DFT results

Q: What does HSE06 on r²SCAN geometries give for an In atom (bonded to 6 O; 3.95 Å from the defect) at interstitial H (charge -1; as a hydroxyl; nearest metals Ga at 2.5 Å, Ga at 2.6 Å, Zn at 2.6 Å, In at 2.7 Å and Ga at 2.8 Å) in a-InGaZnO<sub>4</sub> (cooling rate 270 K/ps) (remark: such values missed their lab check, which had only other elements; a learned potential made the glass; it may ionize in a larger cell; metals trap two of the electrons, and in HSE06 such forms are almost never as stable as charge +1; includes a lasting rearrangement of the glass)?
A: The nuclear quadrupole interaction constant C_Q(¹¹⁵In) is 195 MHz.